First-principles data

r²SCAN gives RuCa2N2 in C2/m, No. 12 a mean Bader charge (Ca) of 1.42 e, a mean Bader charge (Ru) of 0.19 e and a mean Bader charge (N) of -1.51 e.
r²SCAN gives Sr2RuNbO6 in I4/m a mean Bader charge (Sr) of 1.64 e, a mean Bader charge (Ru) of 1.62 e, a mean Bader charge (Nb) of 2.74 e and a mean Bader charge (O) of -1.27 e.
r²SCAN gives Tl5IF8 in I-4, No. 82 a mean Bader charge (Tl) of 0.83 e, a mean Bader charge (I) of 1.87 e and a mean Bader charge (F) of -0.75 e.
r²SCAN gives Ir9RuCo2 in P4/mmm, No. 123 a mean Bader charge (Co) of 0.62 e, a mean Bader charge (Ru) of 0.41 e and a mean Bader charge (Ir) of -0.18 e.
r²SCAN predicts that PdTe in Imm2 has a mean Bader charge (Pd) of -0.15 e and a mean Bader charge (Te) of 0.15 e.
r²SCAN gives hexagonal diamond Sn a mean Bader charge (Sn) of 0.00 e.
r²SCAN gives GdPtAs in P63/mmc a mean Bader charge (Gd) of 1.74 e, a mean Bader charge (Pt) of -1.11 e and a mean Bader charge (As) of -0.63 e.
r²SCAN predicts that Cu3Zn2Ga in Cmmm has a mean Bader charge (Cu) of -0.18 e, a mean Bader charge (Zn) of 0.19 e and a mean Bader charge (Ga) of 0.15 e.